{"formula": "Si-decorated Σ3(110) twist GB in bcc-W", "case": "substituting for W, 2.35 solute atoms per nm²", "xc": "PBEsol + Landauer transport", "remark": "the same calculation in r2SCAN missed its lab check on pure metals' clean boundaries; the functionals differ widely on the added resistance; may not be converged", "specific resistance added to the clean boundary's [fΩ m²]": 0.17, "specific resistance [fΩ m²]": 1.51, "mean electron reflection probability [%]": 57.3, "Landauer conductance per area [×10¹⁵ S/m²]": 0.3783}
{"formula": "tungsten at the symmetric [11̄0] tilt boundary Σ3 (112) of fcc iridium", "case": "substituting for Ir, 2.76 solute atoms per nm²", "xc": "r2SCAN + Landauer transport", "remark": "this method missed its lab check on pure metals' clean boundaries; the solute hardly binds there; the solute's site lies off the boundary plane; may not be converged", "specific resistance added to the clean boundary's [fΩ m²]": 0.073, "specific resistance [fΩ m²]": 0.648, "mean electron reflection probability [%]": 56.5, "Landauer conductance per area [×10¹⁵ S/m²]": 0.8715}
{"formula": "Ru solute at the Σ13(510)[001] symmetric tilt grain boundary of fcc Cu", "case": "substituting for Cu, 1.02 solute atoms per nm²", "xc": "r2SCAN + Landauer transport", "remark": "this method missed its lab check on pure metals' clean boundaries; what a magnetic solute adds depends strongly on the functional; the functionals differ on the solute's moment; may not be converged", "specific resistance added to the clean boundary's [fΩ m²]": 0.097, "specific resistance [fΩ m²]": 0.209, "mean electron reflection probability [%]": 19.1, "Landauer conductance per area [×10¹⁵ S/m²]": 0.9135}
{"formula": "W at the Σ9 symmetric tilt GB in fcc Rh with boundary plane (114) and tilt axis [11̄0]", "case": "substituting for Rh, 3.26 solute atoms per nm²", "xc": "r2SCAN + Landauer transport", "remark": "this method missed its lab check on pure metals' clean boundaries; may not be converged", "specific resistance added to the clean boundary's [fΩ m²]": 0.101, "specific resistance [fΩ m²]": 0.510, "mean electron reflection probability [%]": 54.7, "Landauer conductance per area [×10¹⁵ S/m²]": 1.072}